{"compound": "interstitial hydrogen in low-density amorphous InGaZnO4 (5.24 g/cm³)", "system": "N = 168 atoms, sample 1", "method": "DD-PBE0 + transition-state theory with r²SCAN prefactors", "remark": "a learned potential made the glass; the activation energy is too high, to judge by measurements", "log10 of the diffusivity's Arrhenius prefactor in cm²/s (charge +1, 100 to 400 °C)": -1.0}
{"compound": "Ti2CN", "space_group": "I41/amd, No. 141", "system": "La diffusion via vacancies, alloy with ordered site occupancy, diffusing atom at a Ti lattice site, forming a pair with a missing Ti atom", "method": "PBEsol on r²SCAN geometries", "remark": "the same calculation in r2SCAN missed its lab check; diffusion in real samples may be far faster", "activation energy of diffusion with equilibrium vacancies (against bulk Ti) [eV]": 9.92}
{"compound": "the gas-phase protolysis InH2(CH3) + H2 → InH3 + CH4", "method": "r²SCAN-D4//ωB97X-D3(BJ)", "remark": "the same calculation in ωB97M-V missed its lab check on activation energies", "activation enthalpy at 298 K (from separated reactants, singlet path) [kJ/mol]": 123.5}
{"compound": "Ru(cymene) adsorbed on Ru(10-15) precovered with 8.9 O per nm²", "system": "1.69 nm² cell, cymene: p-cymene", "method": "rev-vdW-DF2", "remark": "this method missed its lab check on clean surfaces; the layer has a lower arrangement that the search missed; the search may have missed a lower arrangement of the layer", "formation energy (against Ru(s), CH4(g) and H2(g)) [eV]": 6.07}